DFT results

Within HSEsol, a neutral sulfur vacancy in a sheet of Hf₃S₃Se₂Te (36-site supercell) (remark: doubtful) is found to have a CBM depth below vacuum of 4.62 eV.

Within MS1, a nanosheet of In₈Te₂Se₃S₃ (space group Cm, No. 8) (number of layers: 2) (remark: doubtful) is found to have a CBM depth below vacuum of 4.13 eV.

The (100) surface plane of silicon disulfide (space group Pna2₁, No. 33) (11.7 Å thick layer) was studied in HSE06, where its CBM depth below vacuum equals 4.63 eV.

The (010) surface plane of strontium metavanadate (space group C2/m, No. 12) (7.3 Å thick layer) was studied in r2SCAN+D3(BJ), where its CBM depth below vacuum equals 3.61 eV.

The (010) surface plane of Ag₂GeSiS₄ (space group Pmn2₁, No. 31) (12.8 Å thick layer) was studied in TASK, where its CBM depth below vacuum equals 3.05 eV.

The (101̄0) surface plane of TiCr₂Ag₂Se₆ (space group P3̄1m, No. 162) (10.8 Å thick layer) was studied in r2SCAN, where its CBM depth below vacuum equals 5.07 eV.

The (010) surface plane of Al₃InP₄ (space group Cm, No. 8) (3.9 Å thick layer) was studied in HSE06, where its CBM depth below vacuum equals 3.44 eV.

Within WC, the (010) surface plane of Mg₆S₅Se (space group C2/m, No. 12) (5.5 Å thick layer) is found to have a CBM depth below vacuum of 3.98 eV.